In<sub>2</sub>Au<sub>3</sub>Pd<sub>2</sub>Ni<sub>2</sub> (space group Cm) by DFT (PBEsol) → density of states within about 0.4 eV of the Fermi level 0.569 states/eV per atom, shear modulus (Hill average) 36.41 GPa, Young's modulus (Hill average) 101.8 GPa, highest zone-centre vibration of the computed cell 195.8 cm⁻¹, energy of mixing from Pd4Au3In2 and Ni4Au3In2 in the C2/m structure 22.21 meV/atom, Poisson's ratio (Hill average) 0.398
Sc<sub>6</sub>CN<sub>2</sub> (space group C2/m), (100) slab, 6.9 Å film by HSE06 hybrid DFT (remark: doubtful: it includes the strain energy of another functional's geometry) → surface energy 1.27 J/m²
Li<sub>2</sub>O (space group P4<sub>2</sub>/mnm) by optB88-vdW → formation energy -2.03 eV per atom; vs measured: Li2O (antifluorite, Fm-3m): formation enthalpy = -598.73 kJ/mol (298 K)
AgLaCs<sub>2</sub>I<sub>6</sub> (space group P-3m1), (10-10) slab, 14.5 Å film by PBEsol+D3 → electron affinity 2.35 eV
ZrAg4, (110) film, about 14 Å thick ({210} on the underlying cubic axes), with Cu for the outermost Ag by DFT (PBEsol) → work function 4.83 eV
LiCl (space group P4<sub>2</sub>/mnm), (101) slab, 10.1 Å film by r2SCAN meta-GGA → electron affinity 1.30 eV
AlPrH<sub>6</sub> (space group R-3m), (11-20) slab, 6.3 Å film by HSE06 hybrid DFT → largest spin moment on one atom 1.902 μB
AuPd<sub>2</sub>Ba (space group R-3m), (11-20) slab, 11.6 Å film by PET-OMAD-S (machine-learned potential) → surface energy 0.93 J/m²
AlCsSe<sub>2</sub> (space group Ama2), (110) slab, 11.0 Å film by r2SCAN meta-GGA → surface energy 0.43 J/m²
VAgF<sub>6</sub> (space group P4<sub>2</sub>/mcm), neutral antisite vanadium on the Ag sublattice, 32-atom cell by HSE06 hybrid DFT → calculated gap between filled and empty levels 1.914 eV, net spin moment of the cell 4 μB
Cu<sub>5</sub>Ni<sub>7</sub> (space group Pmm2), Pt incorporated on the Ni sublattice (site 3 of 5), 1 in 21 by r²SCAN+rVV10 → density of states within about 0.4 eV of the Fermi level 0.870 states/eV per atom, spin polarisation near the Fermi level -61.26 %, net spin moment of the cell 12.02 μB, largest spin moment on one atom 0.706 μB
Sn<sub>2</sub>BaTe<sub>3</sub> (space group Pmc2<sub>1</sub>), neutral antisite Sn on the Te sublattice (next to 2 Ba and 4 Sn), 24-atom cell, from the pure elements by DFT (PBEsol) → formation energy 1.86 eV